Computed values

Crystal; Space group; Case; Method; Result
Ti2AlN; P63/mmc; N-site Mn (MnN); r2SCAN; "Bader charge on Mn -1.61 e; μ(Mn) 0 Bohr magnetons; Ω_rel 16.3 Å^3; minimum Mn-Ti distance 2.21 Å"
Mo3Si; Pm-3n; Mo-site Mn (MnMo); r2SCAN; "Bader charge on Mn 0.39 e; μ(Mn) 2.75 Bohr magnetons; Ω_rel -2.3 Å^3; minimum Mn-Mo distance 2.43 Å; minimum Mn-Si distance 2.69 Å"